At the HSE06 level, monoclinic Be₃ZnS₃Te [Pm, #6] shows an onset of strong absorption (10 per μm) of 4.604 eV, a reflectance at 589 nm of 17.69 %, a refractive index at 589 nm of 2.452, an extinction coefficient at 589 nm of 0.000, a refractive index at 193 nm of 3.369 and an extinction coefficient at 193 nm of 1.311.